DFT results

[DFT (r2SCAN)] the bcc Mo(110) / about 7 Å of melt-quenched MoO2 / fcc Cu(111) junction, mean of 3 small samples, listed from the bottom up, matched at 11:14 surface cells, strained by up to 1.7%, each crystal's close-packed rows turned from the last one's by 4° (remark: this method missed its lab check; a learned potential made the glass; the film has reacted with the leads): rigid W_sep at the weakest rigid cut = 1.48 J/m2, W_sep (relaxed) at the weakest rigid cut = 1.02 J/m2
[r2SCAN+rVV10] single Cu adatom on Cu(100) with 25% of the surface-layer atoms replaced by Ga (remark: this method missed its lab check on metal adatoms; the added element's arrangement is assumed): adatom binding energy relative to the free atom (negative = bound) = -3.343 eV
[ωB97M-V/SMD//B3LYP-D4 with no outer waters] aqueous conversion of [Ru(C6H5O7)(H2O)3] (octahedral, doublet, ligand bound by 1 alcohol O and 2 carboxyl O, protonated at carboxyl O) to [Ru(C6H5O7)(H2O)4] (octahedral, doublet, ligand bound by 1 alcohol O and 1 carboxyl O, protonated at carboxyl O), balanced by liquid water; ligand, in any protonation state: citrate (remark: not checked against measurements): standard Gibbs energy change (ΔG°, 25 °C) = 40.4 kJ/mol
[hybrid DFT (HSE06)] beta-Si3N4, N(i) center, net spin 1 μB at charge +2 and 0 μB at charge +1 (remark: from an extrapolated curve; such values missed their lab check): E(q = +2, R_eq of q = +1) − E(q = +2, R_eq of q = +2) = 1.33 eV, S (q = +2, from the q = +1 geometry) = 31
[r2SCAN with HSE06 band edges + a polaron self-interaction correction] ferroelectric orthorhombic HfO2, Cd(Hf) center, in the growth that favours it most, with chemical potentials relative to the elements of -1.42 eV for Cd and -9.15 eV for Hf (remark: not checked against measurements): formation energy at the VBM for charge state -1 = 4.57 eV
[r2SCAN+rVV10] bare Mo(110) slab, Si atom (in Cl3Si; bonded to 3 Cl, and to 2 Mo of the surface) of the adsorbed product of the step SiCl4 → SiCl3* + Cl*, coverage 0.89 per nm² (remark: the product may have lower forms): shortest Si–Cl bond length = 2.06 Å, Si-Cl bond length (max) = 2.37 Å, minimum Si–Mo bond distance to the substrate = 2.39 Å, maximum Si–Mo bond distance to the substrate = 3.04 Å, perpendicular height above the outermost heavy atom of the adsorbate-free substrate = 2.2 Å
[PBEsol on r2SCAN+rVV10 geometries] substrate-free Hf0.5Zr0.5O2 film with a thickness of 6 cation layers, cut parallel to the (001) plane of the polar Pca21 crystal, polar axis c, Hf and Zr in alternate planes, at -1.5% biaxial strain, bare, faces named by its polarization as cut (remark: not checked against measurements): energy of the equally strained parent crystal relative to the unstrained bulk monoclinic (P21/c) phase = 74.9 meV per cation
[r2SCAN+rVV10] Ru(0001) (clean surface), reaction [C5H14NSi]* + HfCp(OMe)3 → OMe* + [C5H14NSi]Hf(C5H5)(OMe)2* (HfCp(OMe)3 = (cyclopentadienyl)trimethoxohafnium) at a full inhibitor layer of (dimethylamino)trimethylsilane (bound by SiMe3(NMe2) → SiC5H14N* + ½ H2; 1.9 per nm²), 1.57 nm² cell (remark: not checked against measurements): reaction energy to the adsorbed products, relative to the separated reactants = 0.65 eV